Within HSE06@PBE, a (100)-oriented film of MgF2 (magnesium fluoride) (with a thickness of about 9 Å) is found to have a theoretical VBM–CBM gap of 8.60 eV.